DFT results

Within DFT-PBEsol, a (110)-cut slab of copper(I) chloride (about 9 Å thick, with F for the outermost Cl) is found to have a conduction band minimum below the vacuum level of 4.14 eV.
Within DFT (LDA), a (0001)-oriented beta-silicon nitride surface [P6_3/m] (5.8 Å film) is found to have a conduction band minimum below the vacuum level of 4.10 eV. In experiments on Si3N4 (amorphous), the electron affinity is 2 eV.
The (100) surface of rutile SnO2 [P42/mnm] (11.9 Å film) was studied in revPBE, where its conduction band minimum below the vacuum level equals 6.33 eV. In experiments on SnO2 (rutile, P42/mnm), the electron affinity is 4.5 eV (approximate, from conduction band minimum versus vacuum).
The (001) surface of Al4GeO8 [C2/m] (7.6 Å film) was studied in vdW-DF-cx, where its conduction band minimum below the vacuum level equals 4.99 eV.
A two-dimensional crystal of berndtite (tin disulfide) [P-3m1] (1 layer) was studied in rev-vdW-DF2, where its conduction band minimum below the vacuum level equals 5.41 eV. In the lab, SnS2 (P-3m1) shows an electron affinity of 4.24 eV.
Within PW91, a sheet of SnBiSbTe4 is found to have a conduction band minimum below the vacuum level of 4.16 eV.
Within PBE+D4, a two-dimensional crystal of ordered In0.5Ga0.5Se (remark: doubtful) is found to have a conduction band minimum below the vacuum level of 4.31 eV.
Within HSE06@PBE, a two-dimensional crystal of arsenic trisulfide is found to have a conduction band minimum below the vacuum level of 3.45 eV.
Within rVV10, the (11-20) surface of PbSnSSe [R3m] (6.3 Å film) is found to have a conduction band minimum below the vacuum level of 4.14 eV.
Within HSE06@PBE, a (110)-oriented cubic aluminum antimonide surface (8.8 Å film) is found to have a conduction band minimum below the vacuum level of 3.77 eV. Experiment gives the (110) surface of AlSb (F-43m) an electron affinity of 3.65 eV (single crystal, (110) face, photoelectric threshold minus gap).
A two-dimensional crystal of tungsten disulfide (under -2% of biaxial strain in its plane) was studied in RPBE, where its conduction band minimum below the vacuum level equals 3.58 eV.
Within optB88-vdW, a (0001)-oriented lutetium fluoride surface [P-3c1] (6.8 Å film) is found to have a conduction band minimum below the vacuum level of 2.32 eV.
Within rev-vdW-DF2, a two-dimensional crystal of rhombohedral bismuth selenide (1 layer) is found to have a conduction band minimum below the vacuum level of 5.24 eV.
a (110)-oriented B1 strontium oxide surface (7.2 Å film) was studied in DFT-PBE, where its conduction band minimum below the vacuum level equals 1.26 eV. In experiments on SrO (Fm-3m), the electron affinity is 1 eV.
a (10-10)-oriented alpha-NaFeO2-type potassium bismuth sulfide surface (3.6 Å film) was studied in DFT (r2SCAN), where its conduction band minimum below the vacuum level equals 3.89 eV.
The (11-20) surface of GaAlN2 [P3m1] (9.4 Å film) was studied in DFT (LDA), where its conduction band minimum below the vacuum level equals 3.77 eV.